Computed values

We ran TPSS on monoclinic Ru$_2$Mo$_2$V$_3$TiN$_4$ (space group C2) (remark: doubtful: it includes the strain energy of another functional's geometry) and found that its Ti$_2$MoRuN$_2$–V$_2$MoRuN$_2$ mixing energy (Imm2 endmembers as reference) is 7.012 meV per atom.